Computed values

r²SCAN+rVV10 predicts that the (100) surface of GeTe2 in I-42d (ending in half a plane of Te over Ge) has a specific surface energy of 0.39 J/m2.

r²SCAN+rVV10 predicts that the (1 0 0) face of Ag2GeTe2S in Cmc21 (outermost layer Te, subsurface Ag) has a specific surface energy of 0.22 J/m2.

r²SCAN+rVV10 gives the (0 1 0) face of Cs2PdBi2 in Cmcm (outermost layer Cs, subsurface Cs and 2 Bi) a specific surface energy of 0.24 J/m2.

r²SCAN predicts that the (0 0 1) face of CaSe2O5 in Pbca (outermost layer O, subsurface O) has a specific surface energy of 0.38 J/m2.

r²SCAN gives the (0 0 1) face of Na2YMoO4(PO4) in Ibca (outermost layer 2 O, subsurface Mo) a specific surface energy of 0.36 J/m2.

r²SCAN gives the (1 0 1) face of BaSrTi2O6 in P4/mmm (outermost layer a half-occupied layer of SrO, subsurface TiO2) a specific surface energy of 1.18 J/m2.

r²SCAN+rVV10 gives the (210) surface of Po in Pm-3m (ending in Po over Po) a specific surface energy of 0.39 J/m2.

r²SCAN predicts that the (10-10) surface of Ag2Ga in P-62m (ending in Ag over Ga, Ag and Ag2Ga) has a specific surface energy of 0.87 J/m2.

r²SCAN predicts that the (1 0 1) face of Sc4AsS3 in I4/mmm (outermost layer a half-occupied layer of ScS, subsurface ScS and ScAs) has a specific surface energy of 0.98 J/m2.

r²SCAN predicts that the (110) surface of UPd2Ga in Pnma (ending in PdGa over U) has a specific surface energy of 1.27 J/m2.

r²SCAN predicts that the (1 1 0) face of NbRu in P4/mmm (outermost layer NbRu, subsurface NbRu) has a specific surface energy of 1.87 J/m2.

r²SCAN gives the (10-11) face of Ni2AuSn4 in R-3m (outermost layer Sn, subsurface Sn and Ni) a specific surface energy of 0.81 J/m2.

r²SCAN predicts that the (1 1 2) face of LiGdCl4 in I41/a (outermost layer Cl, subsurface 2 Cl) has a specific surface energy of 0.25 J/m2.

r²SCAN predicts that the (001) surface of LiYSiO4 in P21/c (ending in half a plane of O over O) has a specific surface energy of 1.44 J/m2.

r²SCAN predicts that the (1 0 0) face of witherite (BaCO3) in Pnma (outermost layer CO3, subsurface 2 Ba) has a specific surface energy of 0.47 J/m2.

r²SCAN+rVV10 gives the (1 0 1) face of BiS2 in P21 (outermost layer S, subsurface Bi) a specific surface energy of 0.47 J/m2.

r²SCAN+rVV10 predicts that the (101) surface of C11H18CdO10 in P-1 (ending in H (out of H3O) over H2O (out of H3O) and O) has a specific surface energy of 0.25 J/m2.

r²SCAN predicts that the (1 1 1) face of ScNiC2 in P4/nmm (outermost layer C, subsurface ScC) has a specific surface energy of 1.36 J/m2.

r²SCAN gives the (0001) face of Co2GaGe2 in P-3m1 (outermost layer Ge, subsurface Co) a specific surface energy of 1.17 J/m2.

r²SCAN+rVV10 gives the (100) surface of Ca2SnS4 in Pnma (ending in Ca over 2 S) a specific surface energy of 0.66 J/m2.

r²SCAN gives the (1 0 0) face of MnIrSi in Pnma (outermost layer Mn, subsurface Ir) a specific surface energy of 1.92 J/m2.

r²SCAN predicts that the (1 0 0) face of CsCl-type NiGa (outermost layer a half-occupied layer of Ga, subsurface Ni) has a specific surface energy of 1.79 J/m2.

r²SCAN gives the (3 1 0) face of Cu2Ru3O8 in C2/m (outermost layer O, subsurface RuO) a specific surface energy of 0.92 J/m2.

r²SCAN gives the (3 1 0) face of V8Mn in I4/mmm (outermost layer a half-occupied layer of V2Mn, subsurface 3 V) a specific surface energy of 2.64 J/m2.

r²SCAN+U predicts that the (10-14) face of SrMn(CO3)2 in R-3 (outermost layer O, subsurface O and SrMnC2O2) has a specific surface energy of 0.45 J/m2.

r²SCAN predicts that the (1 1 -1) face of Sr3CuPtO6 in C2/c (outermost layer Sr, subsurface Sr and 2 O) has a specific surface energy of 1.00 J/m2.

r²SCAN+rVV10 predicts that the (2 0 1) face of LaY3As4 in Cmmm (outermost layer LaY3As4, subsurface LaY3As4) has a specific surface energy of 0.85 J/m2.

r²SCAN+rVV10 predicts that the (1 1 0) face of Rb3BP2 in C2/c (outermost layer RbP, subsurface Rb) has a specific surface energy of 0.31 J/m2.

r²SCAN+rVV10 predicts that the (1 3 -3) face of Ba9La2S12 in C2/m (outermost layer 2 S, subsurface Ba9La2S8) has a specific surface energy of 0.47 J/m2.

r²SCAN+rVV10 predicts that the (11-20) face of CdIn4As4Se in R3m (outermost layer CdIn4As4Se, subsurface CdIn4As4Se) has a specific surface energy of 0.65 J/m2.

r²SCAN gives the (103) surface of NpPd2Si2 in I4/mmm (ending in Pd over Si) a specific surface energy of 1.35 J/m2.

r²SCAN predicts that the (1 1 0) face of A15 Mo3Ir (outermost layer a half-occupied layer of Mo, subsurface Mo and Ir) has a specific surface energy of 3.05 J/m2.